P1 S1 Se2 Zn1 in C2/m, ion: Zn, by: vacancy, directions: 1
functional: HSE06 (on a learned potential's structures, which DFT didn't relax again where its forces were small, with any size correction from that potential's own relaxations, and in HSE06's lattice)
migration barrier for Zn by vacancies along the easiest path, by HSE06: 0.20 eV